Simulation summary

hydroxylated monoclinic ZrO2(-111), with 4.5 bridging OH per nm², C atom (in C6H17HfN2O; bonded to 3 H and C; one of 2 alike) of the adsorbed product of the step O-Hf(NEtMe)3* + H2O → O-Hf(NEtMe)2(OH)* + HNEtMe (earlier: Hf(NEtMe)4 binds at O-H and loses NEtMe as HNEtMe), coverage 0.75 per nm² by r2SCAN ΔSCF on r2SCAN+rVV10 geometries (remark: not checked against measurements; the product may have lower forms) => C 1s CLS (ref.: C bonded to 3 H and 1 C in gaseous Hf(NMeEt)4) -0.82 eV, carbon 1s initial-state core-level shift relative to C bonded to 3 H and C in gaseous Hf(NEtMe)4 0.22 eV, final-state (screening) contribution to the C 1s core-level shift relative to C bonded to 3 H and C in gaseous Hf(NEtMe)4 -1.04 eV
hydroxylated α-Al2O3(0001), with 15.3 bridging OH per nm², band of the bend of OH bonded to two Al (2 modes per cell) at the reacting site after the step O-H* + O-SiMe2(NMe2)* → (O)2SiMe2* + HNMe2 (earlier: SiMe2(NMe2)2 binds at O-H and loses NMe2 as HNMe2), 1.4 nm² cell by r2SCAN+rVV10 (remark: such values missed their lab check in r2SCAN+rVV10; the product may have lower forms; less sure, as it couples to atoms that were held) => minimum harmonic wavenumber among the band's modes 800 cm-1, highest harmonic normal-mode frequency within the band 820 cm-1
reaction Co(acac)2* → Co(acac)* + acac* on Si-terminated CoSi2(111) precovered with 2.7 acac per nm², 1.49 nm² cell, acac: acetylacetonate by rev-vdW-DF2 (remark: this method missed its lab check on clean surfaces' barriers; an adsorbed state may be short-lived; the barrier may be far too high, as the path may not begin at the reactant's lowest pose; the layer rearranges into a higher form than its reference, and a lower one may exist; the search may have missed a lower arrangement of the layer) => forward activation barrier from the adsorbed reactant 1.63 eV
aqueous-phase scission of the gallium–nitrogen bond in GaCl$_2$(H$_2$O)-NHGa(OH)$_2$(H$_2$O) (a molecular model for GaN) by the HF$_2$⁻ ion, with 3 extra explicit water molecules and 1 M etchant, route where the new group first attaches to the metal by r2SCAN-D4/SMD//B3LYP-D4 (remark: this method missed its lab check; the change with temperature is unreliable; the metal has fewer neighbors than in many solids, so may react far more easily than its film; the metal may hold too few waters; ωB97M-V's barriers on metals are below measured ones; forms with a further bridge, which can be much lower, were left out) => log₁₀(k$_{TST}$/s⁻¹) per bond (80 °C, [etchant] = 1 M) 4.8
wurtzite AlN in P63mc, Y on Al's site next to a vacancy of Al, charge -3, atom: N with 3 Al at 1.77 to 2.13 Å and 1 Y at 2.08 Å, 2.1 Å from the defect by DFT-r2SCAN => net Bader charge on N in the ground state -2.23 e, Bader charge difference Δq of N (defective minus pristine crystal) 0.17 e
(Zn, Zr) co-doped layered hexagonal GaN with 8.33% Zn and 8.33% Zr on the cation sites, layers held flat, epitaxially strained to the (0001) plane of the wurtzite phase at +2% biaxial strain, single Ga$_{40}$Zn$_4$Zr$_4$N$_{48}$ SQS by HSE06 on r2SCAN+rVV10 geometries (remark: not checked against measurements) => anion-aligned VBM shift from the wurtzite film 0.36 eV, lowest unoccupied eigenvalue with the wurtzite film's set to zero (anion alignment) 0.23 eV
GaInS$_2$Se monolayer (α-In$_2$Se$_3$ type, S-Ga-Se-In-S bottom to top), reversed polarity, variable cell, referenced to the polar form with the fourfold metal below by DFT-PBEsol (remark: not checked against measurements) => relative energy with respect to the polar structure 300.76 meV per 5-atom cell
coherent Si$_{0.5}$Ge$_{0.5}$/Si(001) heterostructure with Si$_{0.5}$Ge$_{0.5}$ strained to the substrate, Si atom (bonded to 3 Si at 2.33 to 2.35 Å and 1 Ge at 2.38 Å; 3.0 Å from the defect's centre; 0.7 Å into the Si0.5Ge0.5 from the interface) at interstitial H (charge +1; at the interface) in a stack by PBEsol ΔSCF on HSE06 geometries (remark: atoms' shifts narrowly missed their lab check; one small model of the interface; the frozen core made Si's shifts 12% too large in test molecules) => Si 2p BE shift vs. the same atom without the defect 0.28 eV, Si 2p core-level shift in the initial-state approximation, with respect to the same atom in the absence of the defect 0.29 eV, final-state (screening) contribution to the Si 2p binding energy shift relative to the same atom in the defect-free structure -0.01 eV